Crystal & System & Functional & Remark & Charge state stable throughout the band gap of amorphous HfO2 [e] \\
\hline
regular Hf atom (as a self-trapping site) near the interface of amorphous HfO2 on amorphous SiO2 & z = 0.9 Å into a-HfO2 (z = 0 at interface 2), bonding neighbors: 5 O & HISS & one site in one model; shallow levels aren't counted & 0.00 \\